According to DFT (r2SCAN), the Ni-Cu-Al compound NiCuAl3 (space group P-3m1) has a magnetic moment of 0.0 μ_B/atom.
According to DFT (r2SCAN), La7O16 (space group C2/m) has a shear elastic modulus of 44 GPa and a Young's modulus of elasticity of 114 GPa.
At the DFT (r2SCAN) level, Ru7Nb3O20 (space group P21/m) shows a mass density of 6.61 g/cm3, an energy above the convex hull of competing phases of 34 meV/atom, a cohesion energy of 5.73 eV per atom and a DOS at E_F of 0.28 per eV per atom.
According to DFT (r2SCAN), GaCdMgLiO4 (space group P2/m) has a mass density of 5.63 g/cm3, an energy above the convex hull of competing phases of 83 meV/atom and a cohesion energy of 4.39 eV per atom.
According to DFT (r2SCAN), the (10-10) face of Fe-Ga compound FeGa (space group P6/mmm) has a surface energy σ of 1.7 J m-2.
According to DFT (r2SCAN), KHfZr2O2N2 (space group R3m) has a bulk modulus B_0 of 160 GPa.
At the DFT (LDA) level, the (20-1) surface of CdZn3In2Al2As4S4 (space group P1) shows a surface energy σ of 0.6 J m-2.
According to DFT (r2SCAN), RhBO3 (space group P-62c) has a ΔH_f of -1.7 eV per atom.
At the hybrid DFT (HSE06) level, ordered Sr0.8Ca0.2O (space group C2/m) shows a computed direct band gap of 5.00 eV.
At the DFT (r2SCAN) level, the silver interstitial in thallium hafnium fluoride TlHfF7 (space group P21) shows a lattice volume expansion due to a single silver interstitial of 25.1 Å^3 and a total magnetic moment of the cell with one extra Ag atom relative to the pristine cell of 0.00 μB.
According to DFT (r2SCAN), BiSb3O6 (space group P-1) has a mass density of 6.42 g/cm3, an energy above the convex hull of competing phases of 10 meV/atom and a cohesion energy of 4.08 eV per atom.
At the DFT (r2SCAN) level, ordered In0.5Al1.5O3 (space group Pna21) shows a mass density of 4.81 g/cm3, an energy above the convex hull of competing phases of 44 meV/atom and a cohesion energy of 5.92 eV per atom.
At the r2SCAN, with faces that a learned potential relaxed and DFT didn't level, the barium selenide BaSe3 (space group P-421m) shows a formation energy of a 5 nm nanoparticle from MLIP-relaxed slabs (no DFT relaxation) of -1.122 eV per atom.
According to DFT (r2SCAN), the aluminum tantalum oxide AlTaO4 (space group I-4m2) has a ΔH_f of -3.1 eV per atom.
According to DFT (r2SCAN), the vanadium cobalt boride V3Co2B4 (space group Immm) has a shear elastic modulus of 207 GPa and a Young's modulus of elasticity of 493 GPa.
At the hybrid DFT (HSE06) level, Zn2PH2F3 (space group Pmmn) shows a cell volume per atom of 15 A^3/atom.